{"formula": "bare Si(111), with adatoms and rest atoms (2×2)", "case": "surface Si atom (bonded to 3 Si; 0.7 Å below the surface's top heavy atom; one of 3 alike)", "xc": "r2SCAN ΔSCF on r2SCAN+rVV10 geometries", "remark": "the real surface's full reconstruction is left out", "Si 2p3/2 core-electron binding energy (CEBE) relative to vacuum after calibration to a single measured line [eV]": 103.16, "Si 2p3/2 binding energy shift relative to the substrate peak [eV]": -0.92, "initial-state component of the Si 2p3/2 binding energy shift with respect to the substrate line [eV]": -0.95, "Si 2p3/2 core-level shift from the substrate line (final-state part only) [eV]": 0.03}
{"formula": "amorphous Si3N4 with 4.3 NH2 and 4.3 NH per nm²", "case": "MoO2Cl2 adsorbed on a full inhibitor layer of butanoic acid (bound by nPrCOOH + NH2* → C4H7O2* + NH3; 4.3 per nm²), 1.16 nm² cell", "xc": "transition-state theory on optB88-vdW//r2SCAN+rVV10", "remark": "not checked against measurements; one patch of a glass that a learned potential made; the slab has a lower form; with estimated vibrations", "activation energy for molecular desorption from the Arrhenius equation at 400 °C [eV]": 0.97, "log10 of the rate coefficient for molecular desorption in s⁻¹ at 250 °C": 8.1, "log10 of the rate coefficient for molecular desorption in s⁻¹ at 400 °C": 10.2, "log10 of the rate coefficient for molecular desorption in s⁻¹ at 550 °C": 11.5}